| Crystal | System | Method | Remark | Hf 4f7/2 binding energy shift relative to the substrate peak [eV] |
|---|---|---|---|---|
| hydroxylated m-HfO2(-111) with terminal and bridging OH coverages of 2.3 and 2.3 nm⁻² | surface Hf atom (bonded to 6 O, and to N of the adsorbate; 1.8 Å below the adsorbate-free surface's top heavy atom; one of 2 alike) beside the adsorbed product of the step O-Zr(NMe2)3* + H2O → O-Zr(NMe2)2(OH)* + HNMe2 (earlier: Zr(NMe2)4 binds at O-H and loses NMe2 as HNMe2), 0.76 nm⁻² coverage | PBEsol ΔSCF on r2SCAN+rVV10 geometries | its lab check passed, but had no case like this; the product may have lower forms; less sure for a transition metal in a compound | -0.01 |